DFT results

Ni-doped Σ5 (210)[001] symmetric tilt grain boundary in fcc Al, interstitial, 1.12 solute atoms per nm²; LAK + Landauer transport (remark: the same calculation in r2SCAN missed its lab check on pure metals' clean boundaries; may not be converged); impurity-induced excess boundary resistance (resistance × area) 0.027 fΩ m²; resistance–area product (RA) 0.477 fΩ m²; average reflection probability R 39.8 %; areal Landauer conductance 0.8339 ×10¹⁵ S/m²